Computed values

Within DFT (r2SCAN), Be31FeO32 (space group #42) is found to have a bulk modulus B of 208 GPa.
Lu2Sn2O7 (space group Fd-3m) was studied in a search for hops corrected in HSE06 (with a learned potential, which alone relaxed some or all structures) (remark: here with no correction for the supercell's size), where its HSE06-calculated migration energy E_m of Cu_i along the easiest route equals 1.712 eV.